Task: estimate the GGA-PBEsol result for MgPbO3 in R3c.
Answer: incompressibility 127 GPa

Task: estimate the vdW-DF result for LiCaN in Pnma, no. 62.
Answer: cell volume per atom 14.9 Å^3/atom

Q: What does GGA-PBE give for MgCdZn2Se4 in P3m1?
A: The hole conductivity effective mass (directional harmonic mean) is 0.322 m0.

Task: estimate the MACE-MPA-0 (machine-learned potential) result for TlSbO3 in R-3 (remark: doubtful: it relaxed to a cell whose proportions differ from the given one's by over 8%).
Answer: formation energy -1.47 eV per atom

Task: estimate the GGA-PBEsol result for CaMgW2S8 in I-4, no. 82.
Answer: calculated minimum direct band gap 0.482 eV

Task: estimate the HSE06 hybrid DFT result for HfVSSe3 in P3m1.
Answer: calculated bandgap energy 0.00 eV

Q: What does DFT-LDA give for CdAl in R-3m, no. 166?
A: The cell volume per atom is 18.6 Å^3/atom.

Task: estimate the PBEsol+D3 result for Mg2CdSnO4 in Pm, no. 6 (at 4 GPa) (remark: doubtful: the cells may differ in a second way, such as a distortion that only some of them made, so their differences needn't come from the stated change).
Answer: average electron effective mass 0.68 m0